| Compound | Symmetry | Case | Functional | Calculated energy band gap [eV] | experiment |
|---|---|---|---|---|---|
| orthorhombic InB₃N₃As | No. 25 | at 2 GPa | LDA | 0.00 | - |
| rutile TiO2 | P42/mnm | +2% uniaxial strain along [001] | LDA | 1.74 | unstrained TiO2 (rutile, P42/mnm): band gap 3.0 eV |
| monoclinic ordered Sn₀.₁₂₅Ge₀.₈₇₅S | No. 8 | on the lattice of SnGe7Se8 | PBE0@PBE | 2.72 | - |
| rhombohedral TiW₂Se₆ | No. 148 | - | HSE | 0.00 | - |
| trigonal W₃ReS₆Se₂ | No. 156 | - | TPSS | 0.00 | - |
| trigonal Al₄TeSe₂S | No. 156 | - | LDA | 0.53 | - |
| tetragonal TaSbO₅ | No. 107 | - | PW91 | 1.25 | - |
| ordered SnS₀.₅Se₁.₅ | - | ultrathin sheet | PBE0@PBE | 2.09 | - |